According to r²SCAN+rVV10, rhombohedral barium silicide (BaSi<sub>2</sub>) (#166) has a magnetic moment of 0.0 μB per atom.
At the r²SCAN level, PtCd2 (Fm-3m) shows a magnetic moment of 0.0 μB per atom.
According to r²SCAN, hexagonal Li<sub>6</sub>B<sub>2</sub>H (#187) has a magnetic moment of 0.0 μB per atom.
At the r²SCAN+rVV10 level, monoclinic calcium palladium silicide (CaPdSi) (#14) shows a magnetic moment of 0.0 μB per atom.